Simulation summary

With HSE06 hybrid DFT, we obtain for interstitial Mg in CaMgSe2 in R-3m (remark: further charges may be stable) a (2+/+) defect level above the top of the valence band of 2.54 eV, a (2+/+) defect level below the bottom of the conduction band of 0.83 eV, a (+/0) defect level above the top of the valence band of 3.18 eV and a (+/0) defect level below the bottom of the conduction band of 0.19 eV.
With HSE06 hybrid DFT, we obtain for a nitrogen vacancy (V_N) in Al17O21N3 in P1 (1a site at (0.86, 0.09, 0.84)) (remark: further charges may be stable) a (3+/2+) defect level above the top of the valence band of 1.37 eV, a (3+/2+) defect level below the bottom of the conduction band of 4.50 eV, a (2+/+) defect level above the top of the valence band of 1.68 eV, a (2+/+) defect level below the bottom of the conduction band of 4.19 eV, a (+/0) defect level above the top of the valence band of 5.41 eV and a (+/0) defect level below the bottom of the conduction band of 0.46 eV.
Calculations on a selenium dopant on an antimony site (Se_Sb) in calcium gold antimonide (Ca2AuSb) in Fm-3m with HSE06 hybrid DFT yield a (+/0) defect level above the top of the valence band of 0.36 eV and a (+/0) defect level below the bottom of the conduction band of 0.00 eV.
With HSE06 hybrid DFT, we obtain for a scandium dopant on a zirconium site (Sc_Zr) in cubic zirconium(IV) nitride a (0/-) defect level above the top of the valence band of 0.00 eV and a (0/-) defect level below the bottom of the conduction band of 1.56 eV.
Calculations on the oxygen self-interstitial (O_i) in cadmium beryllium oxide (Cd2BeO3) in Cmc2_1 with r2SCAN with HSE06 band edges yield a (+/0) defect level above the top of the valence band of 0.78 eV and a (+/0) defect level below the bottom of the conduction band of 1.36 eV.
Calculations on a fluorine dopant on an oxygen site (F_O) in Sr6CaHfB6O18 in R-3 (frac. coords [0.01, 0.26, 0.19], Wyckoff symbol 18f) with r2SCAN with HSE06 band edges (remark: further charges may be stable) yield a (+/-) defect level above the top of the valence band of 4.92 eV and a (+/-) defect level below the bottom of the conduction band of 1.55 eV.
With r2SCAN with HSE06 band edges, we obtain for Er on Hf's site in Er2HfS5 in Pnma (remark: further charges may be stable; 4f levels left out) a (0/-) defect level above the top of the valence band of 0.06 eV and a (0/-) defect level below the bottom of the conduction band of 2.02 eV.
With HSE06 hybrid DFT, we obtain for an interstitial hydrogen atom (H_i) in α-quartz silica in P3_221 a (+/-) defect level above the top of the valence band of 5.08 eV and a (+/-) defect level below the bottom of the conduction band of 2.73 eV.
With r2SCAN+rVV10 with HSE06 band edges, we obtain for the sulfur self-interstitial (S_i) in rubidium mercury sulfide (Rb2Hg3S4) in Ibam a (2+/0) defect level above the top of the valence band of 0.80 eV, a (2+/0) defect level below the bottom of the conduction band of 1.93 eV, a (0/2-) defect level above the top of the valence band of 2.50 eV and a (0/2-) defect level below the bottom of the conduction band of 0.23 eV.
With HSE06 hybrid DFT, we obtain for a chlorine dopant on an oxygen site (Cl_O) in ordered Mg0.25Zn0.75O in Pmn2_1 (2a site at (0, 0.17, 0.62)) a (+/0) defect level above the top of the valence band of 3.15 eV and a (+/0) defect level below the bottom of the conduction band of 0.06 eV.
Calculations on a defect pair of an interstitial hydrogen atom and a magnesium dopant on an aluminum site (H_i–Mg_Al) in θ-alumina in C2/m with PBE0 yield a (+/0) defect level above the top of the valence band of 0.55 eV and a (0/2-) defect level above the top of the valence band of 5.37 eV.
With HSE06 hybrid DFT, we obtain for interstitial Fe in Dy2O3 in Ia-3 (remark: 4f levels left out) a (3+/2+) defect level above the top of the valence band of 1.36 eV, a (3+/2+) defect level below the bottom of the conduction band of 4.13 eV, a (2+/+) defect level above the top of the valence band of 3.08 eV, a (2+/+) defect level below the bottom of the conduction band of 2.40 eV, a (+/0) defect level above the top of the valence band of 4.97 eV and a (+/0) defect level below the bottom of the conduction band of 0.52 eV.
Calculations on an yttrium vacancy (V_Y) in yttrium oxyfluoride in P2_1/c with r2SCAN with HSE06 band edges yield a (2-/3-) defect level above the top of the valence band of 2.68 eV and a (2-/3-) defect level below the bottom of the conduction band of 3.98 eV.
With HSE06 hybrid DFT, we obtain for Cl vacancy in Au(SeO3)Cl in P-1 (site 2i at 0.27 0.2 0.43) (remark: further charges may be stable) a (+/0) defect level above the top of the valence band of 0.80 eV and a (+/0) defect level below the bottom of the conduction band of 1.95 eV.
Calculations on a cesium vacancy (V_Cs) in cesium telluride (Cs2Te2) in Pbam with r2SCAN+rVV10 with HSE06 band edges (remark: further charges may be stable) yield a (0/-) defect level above the top of the valence band of 0.45 eV and a (0/-) defect level below the bottom of the conduction band of 1.38 eV.
With r2SCAN with HSE06 band edges, we obtain for the germanium self-interstitial (Ge_i) in kyanite-type Al2GeO5 (remark: further charges may be stable) a (4+/2+) defect level above the top of the valence band of 3.30 eV, a (4+/2+) defect level below the bottom of the conduction band of 2.74 eV, a (2+/0) defect level above the top of the valence band of 4.57 eV and a (2+/0) defect level below the bottom of the conduction band of 1.47 eV.
Calculations on a silicon vacancy (V_Si) in wurtzite-kesterite ZnAg2SiS4 with HSE06 hybrid DFT (remark: further charges may be stable) yield a (2+/+) defect level above the top of the valence band of 0.87 eV, a (2+/+) defect level below the bottom of the conduction band of 2.08 eV, a (+/0) defect level above the top of the valence band of 0.92 eV, a (+/0) defect level below the bottom of the conduction band of 2.03 eV, a (0/2-) defect level above the top of the valence band of 1.69 eV and a (0/2-) defect level below the bottom of the conduction band of 1.26 eV.
With HSE06 hybrid DFT, we obtain for antisite sulfur on the germanium sublattice (S_Ge) in GeSeS in P2_1/c (remark: further charges may be stable) a (2+/0) defect level above the top of the valence band of 0.93 eV and a (2+/0) defect level below the bottom of the conduction band of 1.68 eV.
With HSE06 hybrid DFT, we obtain for Ti on Ga's site in β-Ga2O3 in C2/m a (+/0) defect level above the top of the valence band of 3.52 eV and a (+/0) defect level below the bottom of the conduction band of 0.66 eV.
Calculations on W on Ta's site in MgTa2O6 in Pbcn with HSE06 hybrid DFT yield a (+/0) defect level above the top of the valence band of 3.71 eV, a (+/0) defect level below the bottom of the conduction band of 2.05 eV, a (0/-) defect level above the top of the valence band of 4.93 eV, a (0/-) defect level below the bottom of the conduction band of 0.82 eV, a (-/2-) defect level above the top of the valence band of 5.24 eV and a (-/2-) defect level below the bottom of the conduction band of 0.52 eV.
With DD-RSH-CAM, we obtain for a nickel dopant on a molybdenum site (Ni_Mo) in aluminum molybdenum oxide (Al2MoO6) in P4_2/mnm (remark: further charges may be stable) a (0/-) defect level above the top of the valence band of 0.83 eV, a (0/-) defect level below the bottom of the conduction band of 2.22 eV, a (-/2-) defect level above the top of the valence band of 1.84 eV and a (-/2-) defect level below the bottom of the conduction band of 1.21 eV.
Calculations on a fluorine dopant on a bromine site (F_Br) in zinc bromide in I4_1/acd (16d: 0, 0.25, 0.0) with r2SCAN+rVV10 with HSE06 band edges yield a (0/2-) defect level above the top of the valence band of 4.28 eV and a (0/2-) defect level below the bottom of the conduction band of 0.24 eV.
Calculations on a defect pair of a nitrogen vacancy and a zirconium dopant on an aluminum site (V_N–Zr_Al) in aluminum nitride with PBE0 yield a (3+/2+) defect level above the top of the valence band of 0.90 eV, a (2+/+) defect level above the top of the valence band of 3.06 eV, a (+/0) defect level above the top of the valence band of 3.66 eV, a (0/-) defect level above the top of the valence band of 4.59 eV and a (-/2-) defect level above the top of the valence band of 5.21 eV.
With r2SCAN with HSE06 band edges, we obtain for La on Hg's site in MgHgS2 in P3m1 a (+/0) defect level above the top of the valence band of 1.71 eV and a (+/0) defect level below the bottom of the conduction band of 0.02 eV.
Calculations on Se on P's site in Ba3SnP3 in P21/c (site 4e at 0.26 0.7 0.87) with HSE06 hybrid DFT yield a (+/-) defect level above the top of the valence band of 1.00 eV and a (+/-) defect level below the bottom of the conduction band of 0.38 eV.
Calculations on a defect pair of an interstitial lithium atom and a magnesium dopant on a hafnium site (Li_i–Mg_Hf) in monoclinic hafnium oxide with r2SCAN meta-GGA (remark: at or just beyond a band edge in HSE06) yield a (-/2-) defect level above the top of the valence band of 4.94 eV.
With DD-RSH-CAM, we obtain for C on O's site in xenotime YPO4 in I41/amd (remark: further charges may be stable) a (4+/2+) defect level above the top of the valence band of 2.90 eV, a (4+/2+) defect level below the bottom of the conduction band of 7.14 eV, a (2+/0) defect level above the top of the valence band of 3.49 eV, a (2+/0) defect level below the bottom of the conduction band of 6.55 eV, a (0/-) defect level above the top of the valence band of 5.71 eV and a (0/-) defect level below the bottom of the conduction band of 4.33 eV.
With r2SCAN meta-GGA, we obtain for an indium vacancy (V_In) in IGZO in P2/m (alloy in an ordered configuration) a (2-/3-) defect level above the top of the valence band of 0.70 eV.
With DD-RSH-CAM, we obtain for an oxygen vacancy (Vac_O) in lanthanum vanadium oxide (LaV3O9) in P2_1/m (Wyckoff position 2e at (0.07, 0.25, 0.35)) (remark: further charges may be stable) a (2+/+) defect level above the top of the valence band of 2.13 eV, a (2+/+) defect level below the bottom of the conduction band of 3.54 eV, a (+/0) defect level above the top of the valence band of 4.02 eV and a (+/0) defect level below the bottom of the conduction band of 1.65 eV.
With HSE06 hybrid DFT, we obtain for a defect pair of an interstitial iron atom and a substitutional indium dopant (Fe_i–In_Si) in silicon a (+/0) defect level above the top of the valence band of 0.16 eV and a (+/0) defect level below the bottom of the conduction band of 0.98 eV.
With DD-RSH-CAM, we obtain for interstitial Be in BeO in P42/mnm (remark: further charges may be stable) a (2-/3-) defect level above the top of the valence band of 9.50 eV, a (2-/3-) defect level below the bottom of the conduction band of 1.84 eV, a (3-/4-) defect level above the top of the valence band of 9.76 eV and a (3-/4-) defect level below the bottom of the conduction band of 1.58 eV.
With r2SCAN with HSE06 band edges, we obtain for an iron dopant on a carbon site (Fe_C) in 4H-silicon carbide in P6_3mc (2a site at (0, 0, 0.19)) a (3+/2+) defect level above the top of the valence band of 0.28 eV, a (3+/2+) defect level below the bottom of the conduction band of 2.86 eV, a (2+/+) defect level above the top of the valence band of 1.06 eV, a (2+/+) defect level below the bottom of the conduction band of 2.08 eV, a (+/0) defect level above the top of the valence band of 1.74 eV and a (+/0) defect level below the bottom of the conduction band of 1.40 eV.